Computed values

| Crystal | Symmetry | Case | Functional | Remark | Result |
|---|---|---|---|---|---|
| amorphous InGaZnO4 of low density (5.53 g/cm³) | - | In atom (bonded to 6 O at 2.10 to 2.38 Å), defect-free, quenched sample 1 | HSE06 on r2SCAN geometries | such values missed their lab check, which had only other elements; a learned potential made the glass | ¹¹⁵In NQCC (C_Q) -170 MHz |
| LuOs2 | P63/mmc | - | DFT-PBEsol | not checked against measurements | G/A (ballistic) across (0001) 0.960 ×10¹⁵ S/m²; G/A (ballistic) across (101̄0) 0.533 ×10¹⁵ S/m²; G/A (ballistic) across (112̄0) 0.543 ×10¹⁵ S/m²; G/A (ballistic) across (101̄1) 0.710 ×10¹⁵ S/m²; orientation-averaged ballistic conductance per unit area 0.736 ×10¹⁵ S/m² |
| S in place of one Si atom 3.1 Å below the Si-terminated C54-TiSi2(111) surface | - | axes a < b < c | rev-vdW-DF2 | this method missed its lab check on pure metals; the clean surface is partly reconstructed | E_f(S_Si) referenced to H₂S(g) − H₂(g) and solid Si -0.14 eV; energy change on moving the impurity to this site from an equivalent site 4.4 Å below the surface -0.01 eV |
| the reaction Co(C2H4)Cl* → CoCl* + C2H4* on Al/Co-terminated CoAl(110) | - | - | rev-vdW-DF2 | this method missed its lab check | activation energy from the adsorbed reactant 0.48 eV |
| bond cleavage in MoNF₃* yielding MoNF₂* and F* on the Mo/N-terminated (001) facet of β-phase Mo₂N | - | - | optB88-vdW//rev-vdW-DF2 | this method puts whole depositions too far uphill | ΔE of reaction with adsorbates at infinite separation 0.49 eV |
| aluminium nitride | P6₃mc | ordered alloy with Be on 1 of 8 Al sites, wurtzite structure, neutral Al7BeN8 cell of symmetry P3m1, in shear on (10-10) along [-12-10], other stresses relaxed | DFT-PBEsol | - | shear force per unit deformed area at 1.4% shear strain 1.22 GPa; shear force per unit deformed area at 3.5% shear strain 3.08 GPa; shear force per unit deformed area at 7% shear strain 6.23 GPa; shear force per unit deformed area at 10.5% shear strain 9.11 GPa; shear force per unit deformed area at 14% shear strain 11.5 GPa; shear force per unit deformed area at 17.5% shear strain 13.4 GPa |
| CH₂CCCHCHCHCO* dissociation into CH₂CCCHCHCH* and CO* on Rh(211) | - | - | r2SCAN+rVV10//rev-vdW-DF2 | the same calculation in rev-vdW-DF2 missed its lab check; the slab's lower magnetic state isn't used | activation energy from the adsorbed reactant 0.51 eV |
| amorphous Ga2O3 | - | O atom (bonded to 3 Ga; 3.29 Å from the defect) at interstitial H (charge +1; as a hydroxyl; nearest metals Ga at 2.5 Å, Ga at 2.6 Å, Ga at 2.6 Å, Ga at 3.2 Å and Ga at 3.3 Å) | HSE06 on r2SCAN geometries | such values missed their lab check; a learned potential made the glass; the sign means little, as η is near 1 | ¹⁷O QCC (C_Q) 4.89 MHz |
| a shorted capacitor of polar (Pca21) ZrO2 (001) between WSi2(110) electrodes | - | 8 cation planes thick, tetragonal WSi2 strained to fit the film, abrupt single-domain model, polarization counted from cubic fluorite | r2SCAN+rVV10 | not checked against measurements; the electrode is strained by up to 7.2% | out-of-plane electric field E_film (negative if opposed to the polarization P) 3.9 MV/cm |
| Zn at the Σ13 (320)[001] symmetric tilt grain boundary in fcc Cu | - | substituting on the most compressed Cu site, one solute atom per 0.69 nm² | DFT-r2SCAN | this method missed its lab check | segregation energy ΔE_seg from a bulk Cu substitutional site (negative if bound) -0.02 eV |
| oxygen vacancy (V_O) close to the interface between amorphous Al₂O₃ and amorphous SiO₂ | - | 1.2 Å into the amorphous Al2O3 from interface 2, at a site bonded to 2 Al | DFT-r2SCAN | one site in one model; a metastable level in HSE06; the same calculation in HSE06 missed its lab check | trap energy ET − EV for the +1/0 transition, with respect to the a-Al₂O₃ valence band 1.55 eV |
| germanium | - | Ga_Ge-V_Ge complex, net spin 1 μB at charge -2 and 0 μB at charge -3 | DD-r2SCAN | depends on the cell's size; such values missed their lab check | lattice relaxation energy in charge state -2, starting from the relaxed structure of charge state -3 0.04 eV; Huang-Rhys parameter for charge state -2, from the relaxed geometry of charge state -3 4.4; ħω_eff, charge state q = -2, along the -2/-3 configuration coordinate 10 meV; lattice relaxation energy in charge state -3, starting from the relaxed structure of charge state -2 0.06 eV; Huang-Rhys parameter for charge state -3, from the relaxed geometry of charge state -2 5.3; ħω_eff, charge state q = -3, along the -2/-3 configuration coordinate 12 meV |